r²SCAN+rVV10 gives Tl2CO3 [C2/m] a layer electron affinity of 1.84 eV, a layer thickness between outermost nuclei of 3.42 Å, a layer spacing in the crystal of 5.14 Å and a shortest contact between layers of 3.26 Å.

r²SCAN+rVV10 predicts that ZrNI [R-3m] has a layer electron affinity of 4.43 eV, a layer thickness between outermost nuclei of 6.95 Å, a layer strain when freed of 0.0 %, a layer spacing in the crystal of 10.52 Å and a shortest contact between layers of 4.17 Å.

r²SCAN+rVV10 predicts that CaSb2F12 [C2] has a layer electron affinity of 5.26 eV, a layer thickness between outermost nuclei of 7.07 Å, a layer spacing in the crystal of 9.43 Å and a shortest contact between layers of 2.81 Å.

r²SCAN+rVV10 gives PbO [Pmn21] a layer electron affinity of 2.20 eV, a layer thickness between outermost nuclei of 2.77 Å, a layer strain when freed of 0.0 %, a layer spacing in the crystal of 6.04 Å and a shortest contact between layers of 3.86 Å.

r²SCAN+rVV10 gives LaH2I [R-3m] a layer electron affinity of 3.77 eV, a layer thickness between outermost nuclei of 7.91 Å, a layer strain when freed of 0.0 %, a layer spacing in the crystal of 11.36 Å and a shortest contact between layers of 4.19 Å.

r²SCAN+rVV10 predicts that IrAsS4 [C2/m] has a layer electron affinity of 5.28 eV, a layer thickness between outermost nuclei of 2.68 Å, a layer spacing in the crystal of 5.52 Å and a shortest contact between layers of 3.49 Å.

r²SCAN+rVV10 gives ZrGeF6 [Cmme] a layer electron affinity of 2.37 eV, a layer thickness between outermost nuclei of 4.87 Å, a layer spacing in the crystal of 5.27 Å and a shortest contact between layers of 2.85 Å.

r²SCAN+rVV10 gives PbC10N2H8Br2 [C2/m] a layer electron affinity of 3.86 eV, a layer thickness between outermost nuclei of 4.35 Å, a layer spacing in the crystal of 5.98 Å and a shortest contact between layers of 2.81 Å.

r²SCAN+rVV10 predicts that CdHgAsBr [Pmma] has a layer electron affinity of 3.93 eV, a layer thickness between outermost nuclei of 9.38 Å, a layer spacing in the crystal of 9.44 Å and a shortest contact between layers of 3.29 Å.

r²SCAN+rVV10 predicts that PtPdTe4 [P2/m] has a layer electron affinity of 4.56 eV, a layer thickness between outermost nuclei of 2.81 Å, a layer spacing in the crystal of 5.22 Å and a shortest contact between layers of 3.31 Å.

r²SCAN+rVV10 gives AuBaS6 [P-1] a layer electron affinity of 5.50 eV, a layer thickness between outermost nuclei of 3.82 Å, a layer spacing in the crystal of 5.73 Å and a shortest contact between layers of 3.15 Å.

r²SCAN+rVV10 predicts that CrSe2 [P63/mmc] has a layer electron affinity of 5.43 eV, a layer thickness between outermost nuclei of 3.15 Å, a layer spacing in the crystal of 6.45 Å and a shortest contact between layers of 3.81 Å.